When the Mg_C-V_C associate in C (#227) (charge +1, spin 3/2, about C2h symmetry) is calculated with PBEsol on HSE06 geometries (remark: such values missed their lab check; a state with opposed spins is lower; the ground state is unsure; not a gapped ground state in this method; not corrected for spin contamination; values under 150 MHz may be the supercell's), the zero-field splitting D (spin-spin part only) is -630 MHz and the size of the zero-field splitting E (spin-spin part only) is 100 MHz.

When the C_Si-Mg_Si associate in 4H-SiC (4H polytype, charge +1, spin 3/2, on the hexagonal site of Si and the quasi-cubic site of Si, about Cs symmetry) is calculated with r2SCAN on HSE06 geometries (remark: such values missed their lab check; not corrected for spin contamination; values under 150 MHz may be the supercell's), the zero-field splitting D (spin-spin part only) is 572 MHz and the size of the zero-field splitting E (spin-spin part only) is 81 MHz.

When the C_O-F_O associate in alpha-Al2O3 (charge +1, spin 1, about C1 symmetry) is calculated with DFT-HSE06 (remark: such values missed their lab check; the ground state is unsure; not corrected for spin contamination; values under 150 MHz may be the supercell's), the zero-field splitting D (spin-spin part only) is 20825 MHz and the size of the zero-field splitting E (spin-spin part only) is 126 MHz.

When the C_O-Mg_Hf associate in baddeleyite-type HfO2 (charge 0, spin 1, on the O site with 3 Hf at a mean 2.08 Å, about C1 symmetry) is calculated with DD-PBE0 on HSE06 geometries (remark: such values missed their lab check; the ground state is unsure; not corrected for spin contamination), the zero-field splitting D (spin-spin part only) is 17039 MHz and the size of the zero-field splitting E (spin-spin part only) is 155 MHz.

We ran r2SCAN on HSE06 geometries on B-site Zn in cubic BN (defect charge +1, total spin 1, approximate point group C3v) (remark: such values missed their lab check; not corrected for spin contamination) and found that its zero-field splitting D (spin-spin part only) is 2051 MHz and its size of the zero-field splitting E (spin-spin part only) is 0.00 MHz.